Computed values

Crystal & Symmetry & System & Method & Remark & Result \\
\hline
cubic AlAs & - & V(As)–C(As) complex, charge 0, Cs symmetry, local vibrational mode: the 8th highest of 11 found about its light atoms, mostly of atoms other than the defect's C, in a phonon gap & r²SCAN & the defect has a further local mode, which wasn't calculated & share of the mode's kinetic energy (on an Al 2.04 Å from the defect's C, the highest in share of 3 such) 0.27; share of the mode's kinetic energy (on an Al 2.04 Å from the defect's C, the 2nd highest in share of 3 such) 0.20; share of the mode's kinetic energy (on an Al 2.04 Å from the defect's C, the 3rd highest in share of 3 such) 0.19; share of the mode's kinetic energy (on an Al 1.96 Å from the defect's C) 0.03 \\
amorphous Ga-Zn mixed oxide with a molar Ga-to-Zn ratio of 1:5 & - & O atom (bonded to 4 Zn; 3.78 Å from the defect) at an O vacancy holding one H (charge +1; as H on metal; the missing O was bonded to 5 Zn; nearest metals Zn at 2.1 Å, Zn at 2.1 Å, Zn at 2.4 Å, Zn at 2.4 Å and Zn at 2.8 Å) & r²SCAN & not checked against measurements; a learned potential made the glass; without the cell's charged background, about 0.2 eV higher per unit of positive charge; with the core hole its sign may differ & initial-state O 1s binding-energy shift (relative to its element's mean in the defect-free film) 0.21 eV; initial-state O 1s binding-energy shift (relative to the same atom without the defect) 0.24 eV \\
amorphous 1:3:2 indium-gallium-zinc oxide & - & Ga atom (with a share of the trapped electrons; neighbours O at 1.84, 1.85 and 1.90 Å; nearest metal Ga at 2.66 Å; 1.54 Å from the defect) at an O vacancy (charge 0; the missing O was bonded to 2 Ga and 1 Zn; nearest metals Ga at 1.5 Å, Ga at 1.6 Å, Zn at 1.9 Å, Ga at 3.5 Å and Zn at 3.5 Å) & HSE06 ΔSCF on r²SCAN geometries & not checked against measurements; a learned potential made the glass & core-level Ga 2p binding-energy shift (relative to its element's mean in the defect-free film) -0.06 eV \\
isolated slab with 6 metal-atom layers built from bulk P42/nmc ZrO2 in the (101) orientation & - & (hkl) on the 3.6 × 3.6 × 5.2 Å cell, no adsorbates, 1 Sn replacing Zr per 45 Å² in-plane cell, dopants in the first subsurface cation plane & r²SCAN+rVV10 & not checked against measurements & mean change on doping in the bond vectors of cation layer 1 (counted from the face near the dopants) 0.17 Å; mean change on doping in the bond vectors of cation layer 2 (counted from the face near the dopants) 0.12 Å; mean change on doping in the bond vectors of cation layer 3 (counted from the face near the dopants) 0.05 Å; mean change on doping in the bond vectors of cation layer 4 (counted from the face near the dopants) 0.02 Å; mean change on doping in the bond vectors of cation layer 5 (counted from the face near the dopants) 0.01 Å; mean change on doping in the bond vectors of cation layer 6 (counted from the face near the dopants) 0.00 Å \\
diamond cubic Si & Fd-3m & Ga on Si's site next to interstitial Mn, net spin 5 μB at charge +1 and 4 μB at charge 0 & HISS & - & mass-weighted displacement ΔQ between the charge states (+1/0) 1.10 amu^½ Å; largest displacement of an atom between the charge states (+1/0) 0.07 Å \\
Au-for-Ti substitution in amorphous TiB2 & - & averaged over sites & RPBE on r²SCAN geometries & not checked against measurements; a learned potential made the glass; some hops don't start from their lowest state; some hops differ from the host atom's; sites were chosen for an easy hop of the host's atom & binding energy to a neighbouring Ti vacancy (positive if they attract) 0.20 eV \\
α-cristobalite SiO2(101) surface with 4.9 single silanol groups per nm² & - & band of the bend of OH bonded to Si (mixed with the Si-O stretch of OH bonded to Si; motion of the slab's own bonds; the lower in wavenumber of 2 such; 4 modes per cell) at the reacting site after the step O-H* + HfCp2Cl2 → O-Hf(C5H5)2Cl* + HCl, lateral cell size 1.6 nm² & r²SCAN+rVV10 & such values missed their lab check in r2SCAN+rVV10; the product may have lower forms & harmonic wavenumber of the band's lowest mode 878 cm-1; harmonic wavenumber of the band's highest mode 907 cm-1; harmonic wavenumber (as seen by a field normal to the surface) 901 cm-1; harmonic wavenumber (as seen by a field parallel to the surface) 886 cm-1 \\
wurtzite AlN & P63mc & Au(Al) defect, charge-neutral, N↑ − N↓ = 2 & r²SCAN & rough, as its electronic state depends on the k-points & displacement of Au from the lattice site 0.13 Å \\